Computed values

When Hf2GeN [P63/mmc] is calculated with HSE, the density of states within about 0.2 eV of the Fermi energy is 0.295 states/eV per atom.